{"compound": "CsRbSn2O3", "space_group": "R-3m", "system": "(10-10)-plane biaxial strain: -1.6%", "method": "PBEsol", "strain energy [meV atom⁻¹]": 2.212, "mean in-plane normal stress in the tension-positive convention [GPa]": -0.928}
{"compound": "GeSi3C4", "space_group": "P-4m2", "system": "uniaxial strain ∥ [001]: +1.5%", "method": "PET-OMat-S (machine-learned potential)", "strain energy [meV atom⁻¹]": 2.301, "uniaxial normal stress (compression negative) [GPa]": 4.567}
{"compound": "Mg2Pb3", "space_group": "R-3m", "system": "+3.6% shear strain between [0001] and [11-20]", "method": "r²SCAN", "strain energy [meV atom⁻¹]": -2.110, "tangential stress [GPa]": -0.373}
{"compound": "Cd3Zn2S4Se", "space_group": "R3m", "system": "uniaxial strain ∥ [11-20]: -0.5%", "method": "BEEF-vdW", "strain energy [meV atom⁻¹]": 0.149, "uniaxial normal stress (compression negative) [GPa]": -0.268}
{"compound": "InGa3P3Sb", "space_group": "Pm", "system": "applied [010]–[100] shear of +4.5%", "method": "r²SCAN", "strain energy [meV atom⁻¹]": 6.273, "tangential stress [GPa]": 1.884}
{"compound": "indium(II) oxide", "space_group": "I4/mmm", "system": "(001)-plane biaxial strain: +1%", "method": "LDA", "strain energy [meV atom⁻¹]": 1.832, "mean in-plane normal stress in the tension-positive convention [GPa]": 1.856}
{"compound": "CaPdAl6", "space_group": "P4/mmm", "system": "(001)-plane biaxial strain: -1.6%", "method": "HSE06", "remark": "doubtful", "strain energy [meV atom⁻¹]": 3.774}
{"compound": "SnGeSTe", "space_group": "Pm", "system": "(100)-plane biaxial strain: +0.5%", "method": "optB86b-vdW", "strain energy [meV atom⁻¹]": 0.277, "mean in-plane normal stress in the tension-positive convention [GPa]": 0.330}
{"compound": "BaTiNb2O8", "space_group": "P-3m1", "system": "uniaxial strain ∥ [11-20]: +3%", "method": "r²SCAN", "strain energy [meV atom⁻¹]": 4.178, "uniaxial normal stress (compression negative) [GPa]": 2.691}
{"compound": "BeCN2", "space_group": "I-4m2", "system": "uniaxial strain ∥ [001]: -1%", "method": "LDA", "strain energy [meV atom⁻¹]": 1.297, "uniaxial normal stress (compression negative) [GPa]": -4.237}
{"compound": "zinc-blende ZnS", "space_group": "F-43m", "system": "+3% uniaxial strain along [110]", "method": "PET-MAD-S 1.6 (machine-learned potential)", "strain energy [meV atom⁻¹]": 4.589, "uniaxial normal stress (compression negative) [GPa]": 2.602}
{"compound": "LiSc2TaO6", "space_group": "R3", "system": "(0001)-plane biaxial strain: +2.25%", "method": "r²SCAN", "strain energy [meV atom⁻¹]": 11.52, "mean in-plane normal stress in the tension-positive convention [GPa]": 6.930}